At the ωB97M-V/C-PCM//B3LYP-D4 level, Ge-Ge bond oxidation by ClO⁻ in water (Ge cluster model Ge(GeH3)(OH)2-GeH3) (3 additional explicit water molecules, 1 M etchant, stepwise oxidation) (remark: this method missed its lab check) shows a Gibbs free energy of association of the separated reactants into the reactant complex at 25 °C of 14.5 kJ mol⁻¹, a ΔG of TS1 for Ge-O bond formation at 25 °C with respect to the separate reactants of 35.6 kJ mol⁻¹, a ΔGIM relative to the sum of the isolated reactants (adduct intermediate, T = 25 °C) of 25.0 kJ mol⁻¹, a Gibbs energy of the second transition state relative to the separated reactants (Ge-O forms, Ge-Ge breaks and O-Cl breaks, 25 °C) of 71.7 kJ/mol and a Gibbs free energy of the product complex relative to the separated reactants at 25 °C of -357.0 kJ mol⁻¹. According to PBE0-D3(BJ)/SMD//B3LYP-D4, the aqueous cleavage of the Si-H bond of Si(OSiH3)(SiH3)2-H (a cluster model of silicon's native oxide) by water (3 further explicit waters, in pure water, associative path) (remark: this method missed its lab check) has a Gibbs free energy of association of the separated reactants into the reactant complex at 25 °C of 22.0 kJ mol⁻¹, a ΔGIM relative to the sum of the isolated reactants (adduct intermediate, T = 25 °C) of 88.5 kJ mol⁻¹, a Gibbs energy change from the separated reactants to transition state 2 (Si–H bond scission accompanied by hydrogen transfer) at 25 °C of 82.6 kJ mol⁻¹ and a Gibbs free energy of the product complex relative to the separated reactants at 25 °C of -54.3 kJ mol⁻¹. According to ωB97M-V/C-PCM//B3LYP-D4, the aqueous cleavage of the Si-H bond of Si(SiH3)(CH3)(OH)-H (a cluster model of silicon with carbon) by F⁻ (3 additional explicit H₂O, etchant at 1 mol L⁻¹, associative reaction path) (remark: this method missed its lab check) has a Gibbs free energy of association of the separated reactants into the reactant complex at 25 °C of 20.4 kJ mol⁻¹, a relative free energy ΔG of the adduct IM1 at 25 °C (separated reactants taken as zero) of 38.0 kJ mol⁻¹, a Gibbs free energy change ΔG on going from the separated reactants to the second TS (Si–H scission) at 25 °C of 74.1 kJ mol⁻¹, a ΔG(separated reactants → Int2) at 25 °C, with the bond cleaved and a new substituent on the central atom of 61.6 kJ mol⁻¹ and a Gibbs free energy of the product complex relative to the separated reactants at 25 °C of -59.0 kJ mol⁻¹. According to LC-ωPBE-D3(BJ)/SMD//B3LYP-D4, the aqueous cleavage of the Si-H bond of Si(SiH3)(CH3)(OH)-H (a cluster model of silicon with carbon) by HF (3 additional explicit H₂O, etchant at 1 mol L⁻¹, associative reaction path) (remark: this method missed its lab check) has a Gibbs free energy of association of the separated reactants into the reactant complex at 25 °C of 20.8 kJ mol⁻¹, a ΔGIM relative to the sum of the isolated reactants (adduct intermediate, T = 25 °C) of 69.4 kJ mol⁻¹, a Gibbs energy change from the separated reactants to transition state 2 (Si–H bond scission accompanied by hydrogen transfer) at 25 °C of 74.5 kJ mol⁻¹ and a Gibbs free energy of the product complex relative to the separated reactants at 25 °C of -74.6 kJ mol⁻¹.